Q: What does optB88-vdW on rev-vdW-DF2 geometries give for an ordered monolayer of the amine C10H6F17N (R-NH2 → RNH2*, R = 1H,1H,2H,2H-perfluorodecyl) on bare (110) surface of RuAl (areal density 2.28 nm⁻², 2-molecule supercell) (remark: not checked against measurements; r2SCAN+rVV10's magnetism here may be an artefact)?
A: The reaction energy per molecule (from the uncoated surface and the gas, negative if favourable) is -2.26 eV.

Task: estimate the r2SCAN+rVV10 on rev-vdW-DF2 geometries result for an ordered monolayer of the alkyne C10H18 (R-C≡CH → RCC* + ½ H2, R = octyl) on bare Pt(111) (3.75 molecules per nm², 1 per cell) (remark: not checked against measurements).
Answer: reaction energy per molecule (from the uncoated surface and the gas, negative if favourable) -2.15 eV and work function of the uncoated surface 5.85 eV